Computed values

Q: What does r²SCAN+rVV10 give for ZrCl2(0001) grown on Te2SO7(110)?
A: The work of separation per unit area is 0.19 J m-2, the closest atomic contact across the interface is 3.01 angstrom and the dipole-induced potential shift at the interface is -0.27 eV.

Task: estimate the r²SCAN+rVV10 result for PtS2(0001) grown on ZnAl2S4(111).
Answer: work of separation per unit area 0.68 J m-2, closest atomic contact across the interface 2.47 angstrom and dipole-induced potential shift at the interface -0.14 eV

Task: estimate the r²SCAN+rVV10 result for SrIn2O4(001) grown on SrSe(100).
Answer: work of separation per unit area 0.79 J m-2, closest atomic contact across the interface 2.39 angstrom and dipole-induced potential shift at the interface 0.22 eV

Task: estimate the r²SCAN+rVV10 result for an Al(111)/Hf-terminated HfB2(0001) stack.
Answer: interface separation energy 3.73 J m-2, work of adhesion (limited to the metal's work of cohesion) 2.06 J m-2, contact angle 0 degrees and interfacial spacing d 2.37 angstrom

Task: estimate the r²SCAN+rVV10 result for AgTcO4(112) grown on InNbO4(010).
Answer: work of separation per unit area 0.68 J m-2, closest atomic contact across the interface 2.20 angstrom and dipole-induced potential shift at the interface 0.27 eV

Q: What does r²SCAN+rVV10 give for P-31m Ta2N(10-10) on R-3m Sb(0001)?
A: The work of separation per unit area is 1.90 J m-2, the closest atomic contact across the interface is 2.73 angstrom and the contact potential difference is -0.03 eV.

Task: estimate the r²SCAN+rVV10 result for cubic CdS(110) grown on ScAlO3(100).
Answer: work of separation per unit area 0.69 J m-2, closest atomic contact across the interface 2.18 angstrom and dipole-induced potential shift at the interface 0.75 eV

Q: What does r²SCAN+rVV10 give for Au(001) on Si-ended Ti3SiC2(0001) (312 MAX structure)?
A: The interface separation energy is 2.93 J m-2, the work of adhesion (limited to the metal's work of cohesion) is 2.79 J m-2, the contact angle is 0 degrees and the interfacial spacing d is 1.87 angstrom.

Q: What does r²SCAN+rVV10 give for GaP(110) grown on LaN(100)?
A: The work of separation per unit area is 0.95 J m-2, the closest atomic contact across the interface is 1.98 angstrom and the dipole-induced potential shift at the interface is 2.31 eV.

Task: estimate the r²SCAN+rVV10 result for tetragonal GeO2(110) grown on rhombohedral BaTiO3(11-20).
Answer: work of separation per unit area 0.72 J m-2, closest atomic contact across the interface 1.77 angstrom and dipole-induced potential shift at the interface 1.88 eV

Task: estimate the r²SCAN+rVV10 result for F-43m ZnSe(110) on I4/mmm Cs2HgO2(110).
Answer: work of separation per unit area 0.52 J m-2, closest atomic contact across the interface 1.94 angstrom and dipole-induced potential shift at the interface 2.56 eV

Q: What does r²SCAN+rVV10 give for CaGa4O7(20-1) grown on rhombohedral Ga2O3(10-11)?
A: The work of separation per unit area is 1.83 J m-2, the closest atomic contact across the interface is 1.80 angstrom and the dipole-induced potential shift at the interface is -0.87 eV.

Q: What does r²SCAN+rVV10 give for P4/mmm TaRu(101) on P63/mmc Ti2AlN(10-10)?
A: The work of separation per unit area is 2.85 J m-2, the closest atomic contact across the interface is 2.21 angstrom and the contact potential difference is 0.65 eV.

Q: What does r²SCAN+rVV10 give for Mo2N(100) grown on WC(10-10)?
A: The work of separation per unit area is 5.97 J m-2, the closest atomic contact across the interface is 2.15 angstrom and the contact potential difference is -1.49 eV.

Task: estimate the r²SCAN+rVV10 result for PtSe2(0001) grown on Ti2AlC(0001).
Answer: work of separation per unit area 3.11 J m-2, closest atomic contact across the interface 2.43 angstrom and contact potential difference 0.12 eV

Task: estimate the r²SCAN+rVV10 result for InGaP2(100) [zincblende (110)] grown on Pb3O4(100).
Answer: work of separation per unit area 1.49 J m-2, closest atomic contact across the interface 1.57 angstrom and dipole-induced potential shift at the interface -0.05 eV

Task: estimate the r²SCAN+rVV10 result for LaCu2(10-10) grown on Bi2O2Te(101) (remark: this method failed a lab check: work of separation).
Answer: work of separation per unit area 2.35 J m-2

Task: estimate the r²SCAN+rVV10 result for CdZnTe2(100) [zincblende (110)] grown on BaSb2O6(10-11).
Answer: work of separation per unit area 0.39 J m-2, closest atomic contact across the interface 2.26 angstrom and dipole-induced potential shift at the interface 0.13 eV

Q: What does r²SCAN+rVV10 give for RuO2(100) grown on cubic LaAlO3(110) (remark: this method failed a lab check: work of separation)?
A: The work of separation per unit area is 2.48 J m-2.

Q: What does r²SCAN+rVV10 give for RuAl(110) on ZrO2-ended BaZrO3(001) (cubic perovskite structure) (remark: this method failed a lab check: a work of adhesion's change between two substrates)?
A: The interface separation energy is 1.58 J m-2, the work of adhesion (limited to the metal's work of cohesion) is 1.58 J m-2 and the contact angle is 115 degrees.

Q: What does r²SCAN+rVV10 give for a Cr(110)/ZnO(10−10) stack (remark: this method failed a lab check: a work of adhesion's change between two substrates)?
A: The interface separation energy is 2.29 J m-2, the work of adhesion (limited to the metal's work of cohesion) is 2.29 J m-2 and the contact angle is 106 degrees.

Task: estimate the r²SCAN+rVV10 result for AgCuS(010) grown on PbZrO3(100).
Answer: work of separation per unit area 0.56 J m-2, closest atomic contact across the interface 1.86 angstrom and dipole-induced potential shift at the interface 0.66 eV

Task: estimate the r²SCAN+rVV10 result for a Pd(111)/ZnGa2O4(001) stack (remark: this method failed a lab check: a work of adhesion's change between two substrates).
Answer: interface separation energy 1.39 J m-2, work of adhesion (limited to the metal's work of cohesion) 1.39 J m-2 and contact angle 105 degrees

Task: estimate the r²SCAN+rVV10 result for I4/mcm BaTe2(100) on P63/mmc MoTe2(0001).
Answer: work of separation per unit area 0.31 J m-2, closest atomic contact across the interface 3.19 angstrom and dipole-induced potential shift at the interface 0.13 eV

Task: estimate the r²SCAN+rVV10 result for TbMg(100) grown on TiAl(001).
Answer: work of separation per unit area 2.61 J m-2, closest atomic contact across the interface 2.83 angstrom and contact potential difference -1.80 eV

Q: What does r²SCAN+rVV10 give for P-1 HfZrO4(110) [baddeleyite (110)] on P3121 Te(10-10)?
A: The work of separation per unit area is 0.48 J m-2, the closest atomic contact across the interface is 2.26 angstrom and the dipole-induced potential shift at the interface is -0.16 eV.

Q: What does r²SCAN+rVV10 give for Im-3m Ta(111) on P-3m1 Ge2As2Te5(0001) (remark: this method failed a lab check: work of separation)?
A: The work of separation per unit area is 3.10 J m-2.

Task: estimate the r²SCAN+rVV10 result for YF3(010) grown on Cu2ZnGeS4(110).
Answer: work of separation per unit area 0.20 J m-2, closest atomic contact across the interface 2.17 angstrom and dipole-induced potential shift at the interface -0.19 eV

Q: What does r²SCAN+rVV10 give for MoP(0001) grown on SnWO4(010) (remark: this method failed a lab check: work of separation)?
A: The work of separation per unit area is 1.57 J m-2.

Q: What does r²SCAN+rVV10 give for a Sn(100)/Pt2Si(112) stack (remark: this method failed its lab check)?
A: The interface separation energy is 1.73 J m-2, the work of adhesion (limited to the metal's work of cohesion) is 1.19 J m-2 and the contact angle is 0 degrees.

Task: estimate the r²SCAN+rVV10 result for Au(001) on SiO2(0001) (quartz structure) (remark: this method failed a lab check: a work of adhesion's change between two substrates).
Answer: interface separation energy 0.34 J m-2, work of adhesion (limited to the metal's work of cohesion) 0.34 J m-2 and contact angle 139 degrees
Measurements on Au on SiO2 find a work of adhesion of 0.227 J/m² (1353 K, liquid metal, in high vacuum, sessile drop).

Q: What does r²SCAN+rVV10 give for As(0001) grown on cubic ZrO2(111) (remark: this method failed a lab check: work of separation)?
A: The work of separation per unit area is 0.53 J m-2.